Simulation summary

compound, case, method, remark, "E_B(Sc 2p3/2) (adsorbate-free surface E_vac = 0, calibrated to one experimental line) [eV]"
α-cristobalite SiO2(101) with 4.9 single silanols per nm², "Sc atom (in C10H10O3Sc; bonded to 6 C, and to 2 O of the surface) of the adsorbed product of the step O-Sc(C5H5)2* + O3 → O-Sc(C5H5)(C5H5O3)* (earlier: ScCp3 binds at O-H and loses Cp as CpH), coverage 0.61 per nm²", PBEsol ΔSCF on r2SCAN+rVV10 geometries, "its lab check passed, but had no case like this; its calibration, in a metal, may not carry over; the product may have lower forms; less sure for a transition metal in a compound", 405.65